Simulation summary

## amorphous In-Zn mixed oxide with a molar In-to-Zn ratio of 1:2, Zn atom (bonded to 4 O; 3.90 Å from the defect) at an O vacancy with two H 4.3 Å away (charge 0; as two H on metals; the missing O was bonded to 4 In; the metals nearest to the vacant site are In at 2.2 Å, In at 2.7 Å, In at 2.7 Å, In at 2.9 Å and Zn at 3.0 Å)
LAK on r2SCAN geometries results
remark: such values missed their lab check; a learned potential made the glass; includes a lasting rearrangement of the glass
⁶⁷Zn quadrupole coupling constant (C_Q): 12.2 MHz

## GaF$_{3}$(01-12) at its fivefold site, reaction Ga(acnac)3* → Ga vacancy + Ga(acnac)3(g) (acnac = 4-iminopent-2-en-2-olate) at a top Ga atom (originally bonded to 5 F), 2.01 nm² slab cell
RPBE//r2SCAN+rVV10 results
remark: not checked against measurements; a state may be metastable
E$_{des}$ of the etch product: 0.20 eV

## one H sitting in an O vacancy of amorphous Ga-Sn oxide having Ga:Sn = 1:1, average over sites
r2SCAN meta-GGA results
remark: a learned potential made the glass; not checked against measurements
H incorporation energy per atom in the vacancy, referenced to H$_{2}$ gas, charge 0 when empty and +1 when filled, Fermi level at the CBM (negative is favorable): -0.46 eV
H incorporation energy per atom in the vacancy, referenced to H$_{2}$ gas, charge +2 when empty and +1 when filled, Fermi level at the CBM (negative is favorable): -0.37 eV

## theta-Al2O3 [C2/m], vacancy of Al next to interstitial H, charge +1, spin 3/2, on the Al site with 4 O at a mean 1.77 Å, about Cs symmetry, nucleus: H with 1 O at 0.96 Å, part of the defect, 6.31 Å from the atom with the most spin
r2SCAN on HSE06 geometries results
¹H isotropic hyperfine coupling constant: -0.09 MHz
electron–nuclear dipolar coupling A$_{dip}$ of ¹H (A∥ = A$_{iso}$ + 2A_dip): 0.77 MHz
spin density integrated over the atom's Voronoi cell: 0.000 electrons

## reaction Zr(N(CH3)2)(Cp)* → Zr(Cp)* + N(CH3)2* on Al-terminated D023-ZrAl3(110)
optB88-vdW//rev-vdW-DF2 results
remark: this method puts whole depositions too far uphill
reaction energy at infinite separation of the adsorbed species: -0.36 eV

## gallium monoarsenide, Ga–Ga defect pair (Ga$_{\mathrm{As}}$–Ga$_{\mathrm{As}}$), charge +1, spin 1/2, about Cs symmetry, nucleus: Ga with 4 As at 2.44 to 2.45 Å, 5.72 Å from the atom with the most spin, mean of 2 alike
DD-PBE0 on HSE06 geometries results
remark: the ground state is unsure; the isotropic part lacks core polarization
A$_{iso}$(⁶⁹Ga): 26.1 MHz
anisotropic part (A∥ − a$_{iso}$)/2 of the ⁶⁹Ga hyperfine interaction: 7.12 MHz

## the reaction CH3NC(CH3)NCH* → CH3NC(CH3)NC* + H* on Co(0001)
r2SCAN+rVV10//rev-vdW-DF2 results
remark: the same calculation in rev-vdW-DF2 missed its lab check
transition-state energy relative to the adsorbed reactant: 1.31 eV

## gas-phase dissociative ionization e⁻ + Zr(tBu)(OMe)3 → Zr(tBu)(OMe)2⁺ + OCH3 + 2 e⁻
B2GP-PLYP-D3(BJ)//ωB97X-D3(BJ) results
remark: not checked against measurements
minimum energy thermochemically required for the reaction at 0 K: 10.50 eV

## gallium mononitride, Ca–Li defect pair (Ca$_{\mathrm{Ga}}$–Li$_{\mathrm{i}}$), lowest formation energy configuration for each q
r2SCAN meta-GGA results
remark: not checked against measurements
relaxation volume in charge state +1 with the Fermi level at the valence band maximum: 14.8 Å3
defect relaxation volume in charge state +1 at E$_{F}$ = E$_{CBM}$: 20.5 Å3
sensitivity of the defect formation energy to biaxial tensile strain in the (001) plane, charge state +1, electron chemical potential at the VBM: -357 meV/%
strain derivative of the defect formation energy for uniaxial stress along [100] (tensile strain positive), charge state +1, E$_{F}$ at the VBM, minimum over defect orientations: -128 meV/%
strain coefficient of the formation energy (tension positive) for uniaxial loading along [100] with free lateral relaxation, most positive over orientations, charge +1, Fermi level at E$_{V}$: -105 meV/%

## Cl-covered Ge(001)-2×1, neutral S atom on Ge's site, 1.28 nm² cell
RPBE//r2SCAN+rVV10 results
remark: r2SCAN+rVV10 missed its lab check; includes a rearrangement of the surface; other bonds change too
energy change on moving the atom from the ninth layer to the top layer: -0.77 eV

## amorphous In-Ga-Zn oxide (In:Ga:Zn = 2:3:1), O atom (bonded to 1 In and 2 Ga; 2.60 Å from the defect) at an O vacancy holding one H (charge +1; as H on metal; the missing O was bonded to 2 In and 2 Ga; nearest metals Ga at 1.9 Å, Ga at 2.2 Å, In at 2.4 Å, In at 2.4 Å and Zn at 3.5 Å)
LAK on r2SCAN geometries results
remark: such values missed their lab check; a learned potential made the glass
oxygen-17 quadrupolar coupling C_Q: 3.93 MHz

## BP (F-43m) at 6.25% Se occupancy of the P site (2.7×10²¹ Se atoms per cm³), non-SOC calculation, ordered array of neutral impurities, host at its undoped r2SCAN lattice constants
r2SCAN meta-GGA results
remark: the same calculation in HSE06 missed its lab check
Fermi energy E$_{F}$ above the valence-band maximum (VBM): 1.844 eV
optical effective mass of electrons m*$_{opt}$: 0.452 m_e
unscreened plasma frequency: 2.86 eV

## monoclinic hafnium(IV) oxide [P2$_{1}$/c], Zr–vacancy defect pair (Zr$_{\mathrm{Hf}}$–V$_{\mathrm{O}}$), charge -2, on the O site with 4 Hf at 2.14 to 2.25 Å, atom: O with 2 Hf at 1.99 to 2.08 Å and 1 Zr at 2.14 Å, 2.1 Å from the defect
PBEsol ΔSCF on r2SCAN geometries results
remark: such values missed their lab check; the ground state's spin is unsure
ΔE$_{B}$(O 1s) relative to the same site in the perfect lattice: -0.71 eV
O 1s core-level binding energy shift relative to the average over O sites in the perfect crystal: -0.95 eV

## single V atom on free-standing ML h-BN with an N-rich 5-7 tilt grain boundary (N-N bonds, misorientation 21.8°), activated state for permeation through the membrane
r2SCAN+rVV10 results
height relative to the layer mid-plane (negative below): 2.19 Å
Bader charge of V: 0.35 e
site-projected moment of V (Hirshfeld scheme): 4.22 μ_B
total magnetisation: 5 μ_B
shortest V-N distance: 2.12 Å
energy required to deform the sheet: 0.91 eV

## low-density amorphous InGaZnO$_{4}$ (5.53 g/cm³) containing one interstitial N$_{2}$ molecule, mean over near-void sites
HISS results
remark: a learned potential made the glass; not checked against measurements; a lower hop is often missed; one hop doesn't show how mobile it is
lowest barrier for an elementary N$_{2}$ migration step at charge 0: 1.91 eV

## aqueous conversion of [AsO2(HPO4)(OH)]²⁻ (tetrahedral, singlet, ligand bound by 1 phosphoryl O, protonated at phosphoryl O) to [As(PO4)(OH)4]²⁻ (trigonal bipyramidal, singlet, ligand bound by 1 phosphoryl O), balanced by liquid water; ligand, in any protonation state: phosphate
PBE0-D3(BJ)/SMD//B3LYP-D4 with no outer waters results
remark: not checked against measurements
standard free energy change ΔG° at 25 °C: 26.7 kJ mol⁻¹

## germanium, P–vacancy defect pair (P$_{\mathrm{Ge}}$–V$_{\mathrm{Ge}}$), at the measured lattice, charge -2, spin 1/2, about Cs symmetry, nucleus: P with 3 Ge at 2.38 Å, part of the defect, 3.62 Å from the atom with the most spin
r2SCAN on HSE06 geometries results
remark: probably depends on the cell's size; sensitive to the k-mesh; the isotropic part lacks core polarization
³¹P isotropic hyperfine interaction a$_{iso}$: 1.83 MHz
³¹P dipolar HFC A$_{dip}$ (A∥ = A$_{iso}$ + 2A_dip): 0.74 MHz

## Mn-substituted Si (Fd-3m, dopant site fraction 3.12%, dopant density 1.5×10²¹ cm⁻³), non-SOC calculation, ordered array of neutral impurities, host at its undoped r2SCAN lattice constants
HSE06 on r2SCAN geometries results
remark: not checked against measurements
calculated undoped host band gap: 1.142 eV

## amorphous In-Ga oxide (In:Ga = 1:2), O atom (bonded to 1 In and 2 Ga; 3.33 Å from the defect) at an O vacancy (charge 0; the missing O was bonded to 2 In and 1 Ga; nearest metals In at 1.8 Å, Ga at 1.8 Å, In at 2.5 Å, Ga at 3.6 Å and Ga at 3.6 Å)
HSE06 on r2SCAN geometries results
remark: such values missed their lab check; a learned potential made the glass
oxygen-17 quadrupolar coupling C_Q: 5.31 MHz

## amorphous Ga-Zn oxide (Ga:Zn = 1:1), O atom (bonded to 2 Ga and 1 Zn; 2.50 Å from the defect) at interstitial H (charge +1; as a hydroxyl; nearest metals Ga at 2.3 Å, Zn at 2.4 Å, Zn at 2.5 Å, Ga at 2.7 Å and Ga at 2.8 Å)
HSE06 on r2SCAN geometries results
remark: such values missed their lab check; a learned potential made the glass
oxygen-17 quadrupolar coupling C_Q: 4.64 MHz

## TMS-functionalized SiO$_{2}$(101) (α-cristobalite, 2.4 OTMS and 2.4 OH per nm²), band of the umbrella of CH3 bonded to Si (5 modes per cell) at the reacting site after the step O-H* + SiMe3(NMe2) → O-SiMe3* + HNMe2, 1.6 nm² per periodic cell
r2SCAN+rVV10 results
remark: such values missed their lab check in r2SCAN+rVV10; one of several forms of this termination; the product may have lower forms
lower end of the band's harmonic frequency range: 1257 1/cm
maximum harmonic wavenumber among the band's modes: 1272 1/cm

## ZrSiO4 [I41/amd], Pd migration by the interstitial mechanism, path: the lowest for long-range travel along one line, charge 0
r2SCAN meta-GGA results
remark: a rival form or path lies close; not checked against measurements
E$_{m}$(ΔV/V$_{0}$ = -1.5%, hydrostatic strain): 0.058 eV
E$_{m}$(ΔV/V$_{0}$ = +1.5%, hydrostatic strain): 0.066 eV
hopping barrier for (001) biaxial strain of -2%: 0.063 eV
minimum hopping barrier among orientations at ε = -1% under uniaxial stress σ ∥ [100]: 0.080 eV
minimum hopping barrier among orientations at ε = +1% under uniaxial stress σ ∥ [100]: 0.077 eV

## In$_{2}$O$_{3}$ in the amorphous phase, O atom (bonded to 4 In; 3.07 Å from the defect) at an O vacancy (charge 0; the missing O was bonded to 4 In; nearest metals In at 2.0 Å, In at 2.1 Å, In at 2.3 Å, In at 2.8 Å and In at 3.4 Å)
r2SCAN meta-GGA results
remark: such values missed their lab check; a learned potential made the glass; the structure isn't a minimum in HSE06; it may ionize in a larger cell
oxygen-17 quadrupolar coupling C_Q: 1.94 MHz
electric-field-gradient (EFG) asymmetry η: 0.69

## HF$_{2}$⁻-mediated Ge–Si bond breaking with NH$_{4}$⁺ participation in the SiGe model compound GeH(SiH$_{3}$)$_{2}$-SiH$_{3}$ in water, 3 more waters included explicitly, 1 mol dm⁻³ etchant with its components already associated, proceeds directly with no adduct
ωB97M-V/SMD//B3LYP-D4 results
remark: this method missed its lab check; ωB97M-V's barriers for Ge and SiGe are far above those from measured etch rates
gas-phase electronic contribution to ΔG‡ at 25 °C: 154.5 kJ mol⁻¹
implicit-solvent correction to the activation free energy at 25 °C: -23.3 kJ mol⁻¹
ZPE part of the Gibbs barrier (25 °C): -6.5 kJ mol⁻¹
thermal enthalpy contribution to the Gibbs free energy of activation at 25 °C: 3.4 kJ mol⁻¹
−TΔS‡ at 25 °C: 46.8 kJ mol⁻¹

## CuAu-ordered GaAlAs2 [P-4m2], interstitial Fe, an ordered alloy
DD-RSH-CAM results
remark: a lower state may be missing; a less sure level; less sure for a partly filled d or f shell; this method missed its lab check
(+/2+) charge transition level above the VBM: 0.91 eV
(+/2+) charge transition level below the CBM: 1.11 eV

## a Si dangling bond (backed by two Si and one O) with added Cl near the interface of HfO2/SiO2 on Si(001), 0.5 Å into the Si from interface 4, the lower (001) face of Si against SiO2
HSE06 hybrid DFT results
remark: one site in one model; the site was built around H, so may be tight; a lower structure may be missing; not checked against measurements
energy required to remove the Cl atom to a free neutral atom at fixed defect charge 0: 4.35 eV
E$_{b}$ vs. free Cl atom (E$_{F}$ = E$_{V}$ of Si, positive if bound): 4.10 eV
E$_{bind}$ (isolated Cl atom reference, E$_{F}$ = E$_{V}$ + E$_{g}$/2 of Si, > 0 if bound): 4.35 eV
Cl binding energy with respect to the isolated atom, Fermi energy at the conduction-band edge of Si (positive if binding is favourable): 4.31 eV

## aqueous conversion of [Ti(C2O4)2(H2O)3] (pentagonal bipyramidal, singlet, ligand bound by 4 carboxyl O) to [TiO(C2HO4)2(H2O)2] (pentagonal bipyramidal, singlet, ligand bound by 4 carboxyl O, protonated at carboxyl O ×2), balanced by liquid water; ligand, in any protonation state: oxalate
PBE0-D3(BJ)/SMD//B3LYP-D4 with no outer waters results
remark: not checked against measurements
standard free energy change ΔG° at 25 °C: 15.0 kJ mol⁻¹

## Mn-doped Σ13 (31-40)[0001] symmetric tilt grain boundary in hcp Ru, substitutional at the most open Ru site, one solute per 0.83 nm²
r2SCAN meta-GGA results
remark: this method missed its lab check
segregation energy relative to a substitutional site in bulk Ru (negative = favorable segregation): -0.53 eV

## O-vacancy defect near the interface of an amorphous La$_{2}$O$_{3}$ film on amorphous HfO$_{2}$, at a depth of 5.4 Å in amorphous HfO$_{2}$ from interface 1, 3-fold coordinated by Hf
r2SCAN meta-GGA results
remark: one site in one model; shallow levels aren't counted; a lower structure may be missing
stable defect charge at E$_{F}$ − E$_{V}$ = 0, with E$_{V}$ that of a-La$_{2}$O$_{3}$: 2 e
equilibrium charge state at E$_{F}$ = E$_{C}$ in a-La$_{2}$O$_{3}$: -2 e

## Ge$_{4}$SeS$_{3}$ [P-1], Si atom occupying a S lattice site (Si$_{\mathrm{S}}$), ordered compound, not a random alloy, Wyckoff site 2i, 3 × Ge at d$_{avg}$ = 2.44 Å
HSE06 hybrid DFT results
(2−/0) charge transition level above the VBM: 0.69 eV
(2−/0) charge transition level below the CBM: 0.95 eV

## gas-phase abstraction Ru(EtCp)(dmpd) + F → Ru(CH3C(CH2)CHC(CH2)CH2)(EtCp) + HF, dmpd: 2,4-dimethylpentadienyl
r2SCAN-D4//ωB97X-D3(BJ) results
remark: the same calculation in ωB97M-V missed its lab check on activation energies
ΔH‡(298 K) relative to separated reactants on the doublet surface: -157.3 kJ mol⁻¹

## interstitial Pt in amorphous Ru$_{72}$B$_{28}$, initial guess: largest voids, structure relaxed, mean across sites
r2SCAN meta-GGA results
remark: a learned potential made the glass
Bader effective charge of Pt at its stable site, positive for electron loss: -0.54 e
atomic volume of Pt at its relaxed site from Bader analysis: 16.7 Å3
Pt magnetic moment at the energy minimum: 0 μ_B
d$_{NN}$ of Pt at its relaxed site: 2.14 Å